First-principles data

Al2In2BN2As3 (space group Pm) was studied in TM (remark: doubtful: it includes the strain energy of another functional's geometry), where its ΔH_mix relative to In4BN2As3 (R3m) and Al4BN2As3 (R3m) equals -3.375 meV atom⁻¹.